Calculated properties

Q: What does rVV10 give for HfSn2S6 in P-3m1?
A: The softest optical mode frequency at q = 0 (negative if unstable) is 20.60 cm-1.